Calculated properties

Compound, Symmetry, Case, Theory, Remark, Result
hexagonal CsHg(NO₃)Br₂ (0001), #194, -, "HSE06, with the vacuum from r²SCAN+rVV10", -, ionisation energy by HSE06 6.73 eV; electron affinity by HSE06 at the most stable face 2.38 eV
gamma-Ca2SiO4, Pnma, "(010) surface, against: SiC", "HSE06, as a correction to r²SCAN", about 0.4 eV more on a face of like energy, ionisation energy by HSE06 5.93 eV; electron affinity by HSE06 0.00 eV
Ni5ZrO4(BO3)2, Pmc21, (120) surface, "HSE06, as a correction to r²SCAN+U+rVV10", -, ionisation energy by HSE06 5.40 eV; electron affinity by HSE06 at the most stable face 2.51 eV
rhombohedral SrNi₂(AsO₄)₂ (0001), #148, -, "HSE06, as a correction to r²SCAN+U+rVV10", -, ionisation energy by HSE06 6.54 eV; electron affinity by HSE06 at the most stable face 1.69 eV
Sc6ReO12, R-3, (0001) surface, "HSE06, as a correction to r²SCAN+rVV10", -, ionisation energy by HSE06 5.42 eV; electron affinity by HSE06 at the most stable face 3.67 eV
InAsO3, R3m, (11-20) surface, "HSE06, as a correction to r²SCAN+rVV10", a learned potential puts a cut that couldn't be used 0.08 J/m² lower, ionisation energy by HSE06 8.50 eV; electron affinity by HSE06 at the most stable face 3.95 eV
Mg2ZnTe3, Cc, (010) surface, "HSE06, as a correction to r²SCAN+rVV10", -, ionisation energy by HSE06 6.16 eV; electron affinity by HSE06 3.23 eV
tetragonal Zr₃SiO₈ (112), #121, against: GaAs, "HSE06, as a correction to r²SCAN", from the mean of two faces 1.0 eV apart, ionisation energy by HSE06 8.64 eV; electron affinity by HSE06 2.98 eV
orthorhombic Cu₃TaSe₂S₂ (110), #35, atoms: as cut, "HSE06, as a correction to r²SCAN+rVV10", -, ionisation energy by HSE06 4.82 eV; electron affinity by HSE06 2.25 eV
trigonal CoAs₂O₆ (101̄2), #162, -, "HSE06, as a correction to r²SCAN+rVV10", about 1.1 eV less on a face of like energy, ionisation energy by HSE06 8.44 eV; electron affinity by HSE06 at the most stable face 4.44 eV
rhombohedral ZnAlSbTe (112̄0), #160, against: water, "HSE06, as a correction to r²SCAN+rVV10", -, ionisation energy by HSE06 5.34 eV; electron affinity by HSE06 3.29 eV
rhombohedral Cs₂Zr(BO₃)₂ (0001), #166, -, "HSE06, as a correction to r²SCAN+rVV10", -, ionisation energy by HSE06 3.99 eV; electron affinity by HSE06 -1.20 eV
monoclinic RbGdW₂O₈ (010), #15, atoms: as cut, "HSE06, as a correction to r²SCAN+U+rVV10", -, ionisation energy by HSE06 3.94 eV; electron affinity by HSE06 -1.15 eV
rhombohedral Tl₂ZrBr₆ (0001), #148, -, "HSE06, as a correction to r²SCAN+rVV10", -, ionisation energy by HSE06 7.30 eV; electron affinity by HSE06 3.74 eV
cubic BeTe (110), #216, -, "HSE06, as a correction to r²SCAN+rVV10", -, ionisation energy by HSE06 5.66 eV; electron affinity by HSE06 at the most stable face 2.98 eV
tetragonal PbZrO₄ (001), #88, -, "HSE06, as a correction to r²SCAN+rVV10", about 0.8 eV less on a face of like energy, ionisation energy by HSE06 8.07 eV; electron affinity by HSE06 5.07 eV
tetragonal CdSnSb₂ (110), #122, -, "HSE06, as a correction to r²SCAN+rVV10", -, ionisation energy by HSE06 4.73 eV; electron affinity by HSE06 at the most stable face 4.32 eV
tetragonal Cd₄BeTe₅ (132), #82, -, "HSE06, as a correction to r²SCAN+rVV10", -, ionisation energy by HSE06 5.74 eV; electron affinity by HSE06 3.76 eV
monoclinic ZnTiNb₂O₈ (010), #15, against: Si, "HSE06, as a correction to r²SCAN+rVV10", -, ionisation energy by HSE06 8.20 eV; electron affinity by HSE06 3.70 eV
K2LiAlP2, Ibam, (010) surface, "HSE06, as a correction to r²SCAN+rVV10", -, ionisation energy by HSE06 2.04 eV; electron affinity by HSE06 at the most stable face -0.64 eV
orthorhombic MgGa₂SiN₄ (110), #31, against: InP, "HSE06, as a correction to r²SCAN+rVV10", about 0.6 eV more on a face of like energy, ionisation energy by HSE06 5.98 eV; electron affinity by HSE06 1.68 eV
Hg(OH)F, P212121, (010) surface, "HSE06, as a correction to r²SCAN+rVV10", -, ionisation energy by HSE06 7.61 eV; electron affinity by HSE06 4.90 eV
tetragonal YZnAsO (102), #129, -, "HSE06, as a correction to r²SCAN+rVV10", -, ionisation energy by HSE06 4.36 eV; electron affinity by HSE06 2.55 eV
RuSb3O7, C2, (11-1) surface, "HSE06, as a correction to r²SCAN+rVV10", from the mean of two faces 1.0 eV apart; a learned potential puts a cut that couldn't be used 0.05 J/m² lower; the crystal distorts in a learned potential, ionisation energy by HSE06 5.37 eV; electron affinity by HSE06 at the most stable face 4.73 eV